compound; method; remark; electronic dielectric constant; static dielectric constant
amorphous Sn71Mg22Ga7 oxide; r2SCAN+rVV10; a learned potential made the glass; 4.02; 14.4
glassy 67.5ZrO2·22.5Ta2O5·9.9Al2O3; r2SCAN+rVV10; a learned potential made the glass; 4.28; 20.1
amorphous H32N31B22Si15 at 2.492 g/cm³; r2SCAN+rVV10; a learned potential made the glass; 4.62; 8.80
glassy Ge11Si10As17Se62; r2SCAN+rVV10; a learned potential made the glass; 5.90; 7.70
amorphous Si67B33 oxide; r2SCAN+rVV10; a learned potential made the glass; 2.17; 3.73
glassy 37La2O3·63TiO2; r2SCAN+rVV10; a learned potential made the glass; 4.53; 25.4
glassy 59SiO2·10.2Al2O3·10.2B2O3·20.5CaO; r2SCAN+rVV10; a learned potential made the glass; 2.43; 6.36
amorphous Al54Ba25Si16Zr5 oxide; r2SCAN+rVV10; a learned potential made the glass; 2.81; 9.41
glassy 57.6ZrO2·37.7SiO2·4.7Ta2O5; r2SCAN+rVV10; a learned potential made the glass; 3.59; 13.4
glassy 70.1HfO2·16.2Sc2O3·13.6La2O3; r2SCAN+rVV10; a learned potential made the glass; 4.34; 21.4
glassy 39.1Ta2O5·43.8HfO2·17.2Al2O3; r2SCAN+rVV10; a learned potential made the glass; 4.03; 16.8
glassy Si43C21N27H9 (at.%, 2.811 g/cm3); r2SCAN+rVV10; a learned potential made the glass; 5.61; 9.63
glassy B45N45H10 (at.%, 3.070 g/cm3); r2SCAN+rVV10; "a learned potential made the glass; the glass is under strong stress"; 4.84; 8.61
glassy 81.8Al2O3·18.2SiO2; r2SCAN+rVV10; a learned potential made the glass; 2.79; 8.02
glassy Ge25Sb18Se57; r2SCAN+rVV10; a learned potential made the glass; 9.50; 19.6
glassy Si0.87Mg0.13O0.267N1.069; r2SCAN+rVV10; a learned potential made the glass; 3.68; 8.22
amorphous Zn60In24W16 oxide; r2SCAN+rVV10; a learned potential made the glass; 4.30; 17.5
glassy Hf0.54Mg0.38Sr0.08O1.405N0.09; r2SCAN+rVV10; a learned potential made the glass; 3.92; 17.2
glassy 53.2ZnO·40.4SnO2·6.4Ga2O3; r2SCAN+rVV10; a learned potential made the glass; 4.18; 14.9
glassy Hf0.6Si0.4O0.8N0.8; r2SCAN+rVV10; a learned potential made the glass; 4.77; 16.2
glassy 66.7SiO2·19.3Al2O3·14B2O3; r2SCAN+rVV10; a learned potential made the glass; 2.25; 4.46
glassy 49.7TiO2·37.3SiO2·13Ta2O5; r2SCAN+rVV10; a learned potential made the glass; 3.72; 12.4
glassy Sb32Te68; r2SCAN+rVV10; a learned potential made the glass; 22.6; 65.3
glassy 63.6HfO2·33.8ZrO2·2.6La2O3; r2SCAN+rVV10; a learned potential made the glass; 4.56; 23.2
glassy 75.8TiO2·24.2Bi2O3; r2SCAN+rVV10; a learned potential made the glass; 5.55; 38.9
amorphous Si57Y27Zr16 oxide; r2SCAN+rVV10; a learned potential made the glass; 2.99; 9.57
glassy 37.9Bi2O3·62.1TeO2; r2SCAN+rVV10; a learned potential made the glass; 4.93; 28.6
glassy 47.1In2O3·29.4SiO2·23.5ZnO; r2SCAN+rVV10; a learned potential made the glass; 3.90; 13.7
glassy Ge10Sb11Se79; r2SCAN+rVV10; a learned potential made the glass; 7.74; 12.7
glassy 33.3Ga2O3·30.7SnO2·24ZnO·12ZrO2; r2SCAN+rVV10; a learned potential made the glass; 3.92; 13.8
glassy Hf0.52Sc0.48O0.704N0.704; r2SCAN+rVV10; a learned potential made the glass; 5.95; 25.2
amorphous In48Ga28Zn24 oxide; r2SCAN+rVV10; a learned potential made the glass; 4.20; 15.6